Si3Ge (space group P-4m2) in which In replaces 3.12% of the Ge atoms (3.8×10²⁰ cm⁻³), ordered alloy, periodic array of neutral dopants, at the undoped r2SCAN lattice, no spin-orbit coupling / LAK on r2SCAN geometries (remark: the same calculation in HSE06 missed its lab check) / optical effective mass of the undoped host at the same hole concentration in the rigid-band approximation 0.340 m₀ / unscreened ħω_p (undoped host, rigid bands, same hole concentration) 1.24 eV
Te-doped GaP (F-43m, 7.7×10²⁰ cm⁻³, 3.12% of P sites substituted), periodic array of neutral dopants, at the undoped r2SCAN lattice, no spin-orbit coupling / TASK on r2SCAN geometries (remark: the same calculation in HSE06 missed its lab check) / optical mass m_opt of the unperturbed host bands filled to the same electron concentration 0.402 m₀ / unscreened Drude plasma frequency of the pure host with equivalent rigid-band electron doping 1.63 eV
InAlP2 (space group P-4m2) in which Mg replaces 6.25% of the In atoms (6.8×10²⁰ cm⁻³), ordered alloy, periodic array of neutral dopants, at the undoped r2SCAN lattice, no spin-orbit coupling / r2SCAN (remark: the same calculation in HSE06 missed its lab check) / optical effective mass of the undoped host at the same hole concentration in the rigid-band approximation 0.661 m₀ / unscreened ħω_p (undoped host, rigid bands, same hole concentration) 1.19 eV
Tl-doped Si3Ge (P-4m2, 1.5×10²¹ cm⁻³, 4.17% of Si sites substituted), ordered alloy, periodic array of neutral dopants, site beside 2 Si and 2 Ge, at the undoped r2SCAN lattice, site symmetry mm2, no spin-orbit coupling / HSE06 on r2SCAN geometries (remark: this method missed its lab check; another form is close in energy, and other methods may prefer it) / optical effective mass of the undoped host at the same hole concentration in the rigid-band approximation 0.375 m₀ / unscreened ħω_p (undoped host, rigid bands, same hole concentration) 2.36 eV
diamond (Fd-3m) with As_C defects at a concentration of 2.8×10²¹ cm⁻³ (site fraction 1.56%), periodic array of neutral dopants, at the undoped r2SCAN lattice, no spin-orbit coupling / r2SCAN (remark: the same calculation in HSE06 missed its lab check) / optical mass m_opt of the unperturbed host bands filled to the same electron concentration 0.431 m₀ / unscreened Drude plasma frequency of the pure host with equivalent rigid-band electron doping 2.98 eV